Crystal & Space group & Functional & Heat of formation [eV/atom] \\
\hline
B19 VPt & Pmma & DFT-PBEsol & -0.6 \\
YPd2P2 & P4/mmm & hybrid DFT (HSE06) & -1.1 \\